Computed values

α-cristobalite SiO2(101) with 4.9 single silanols per nm², etch step (*NH)2(*O)SiF + HF(g) + NH3(g) → (*NH)2SiF2 + *OH + NH3(g) (HF breaking the Si-O back bond, with NH3 as the proton's relay; NH in place of two of the site's O neighbours), 1.63 nm² cell by RPBE//r²SCAN+rVV10 (remark: r2SCAN+rVV10 missed its lab check on barriers; a higher saddle may lie on the way; a proton is already shared or passed in the adsorbed state; the saddle covers only a later part of the step) -> E$_{act}$ (adsorbed reactants → TS) 1.35 eV
F-terminated Si(110) (one F per surface Si atom), etch step F2(g) → F (on the site's own Si and its neighbour Si) + F (on the site's own Si), with the surface's Si-Si (the named bond) parted (the first reaction of F2 near the Si-Si chain bond of (*Si)(*SiF)SiF2; once the site has reacted with 1 F2), simulation cell of 1.25 nm² by r²SCAN+rVV10 (remark: this method missed its lab check on barriers; another bond may react more easily; no saddle was found) -> barrier height above the first point on the reaction path 0.00 eV
otherwise adsorbate-free Ge(001)-2×1 at +1.5% in-plane strain, reaction PH2* → PH* + H* (decomposition of an adsorbed fragment; the group's H moves to a surface Ge atom that is two bonds from its site, and its P atom bonds to a surface Ge atom that is two bonds from its site) at the two atoms of one dimer (Ge-PH2 and Ge-H), A = 2.64 nm² per surface cell by rev-vdW-DF2//r²SCAN+rVV10 (remark: r2SCAN+rVV10 missed its lab check on barriers; a state with two lone dangling bonds may have a lower, spin-polarized form; a structure isn't fully relaxed; its electronic state is in doubt; the path was followed in a higher electronic state) -> E$_{act}$ 1.42 eV, activation energy for the back reaction 0.74 eV